DFT results

amorphous SiO2 with 4.1 OH groups/nm², C atom (in a molecule with no bond to the surface; bonded to H and 2 C; one of 3 alike) of intact adsorbed pyridine, coverage 0.69 per nm² / PBEsol ΔSCF on r2SCAN+rVV10 geometries (remark: its lab check passed, but had no case like this; one small patch, and a learned potential made the glass; the surface is metastable, as it has a lower form) / core-level C 1s binding energy (from the vacuum level of the adsorbate-free surface, calibrated to one measured line) 290.61 eV
bare α-Al2O3(0001), C atom (in C2H5; bonded to 3 H and C) of reacted GaEt3 (split into C4H10Ga (on Al and O) and C2H5 (on Al)), coverage 0.73 per nm² / r2SCAN ΔSCF on r2SCAN+rVV10 geometries (remark: its lab check passed, but had no case like this; other products may be lower) / core-level C 1s binding energy (from the vacuum level of the adsorbate-free surface, calibrated to one measured line) 289.12 eV
hydroxylated monoclinic HfO2(-111) surface (2.3 terminal OH/nm², 2.3 bridging OH/nm²), C atom (in C12H30HfN3; bonded to 3 H and C; one of 6 alike) of the adsorbed product of the step O-H* + Hf(NEt2)4 → O-Hf(NEt2)3* + HNEt2, coverage 0.76 per nm² / HSE06 ΔSCF on r2SCAN+rVV10 geometries (remark: its lab check passed, but had no case like this; the product may have lower forms) / core-level C 1s binding energy (from the vacuum level of the adsorbate-free surface, calibrated to one measured line) 289.68 eV
bare (0001)-oriented ruthenium surface, C atom (bonded to 3 H and C; C-C 1.51 Å) of intact adsorbed Si(OEt)4, coverage 0.99 per nm² / PBEsol ΔSCF on r2SCAN+rVV10 geometries (remark: its lab check passed, but had no case like this; a charge-transfer final state, so the main line may lie higher) / core-level C 1s binding energy (from the Fermi level, calibrated to one measured line) 286.60 eV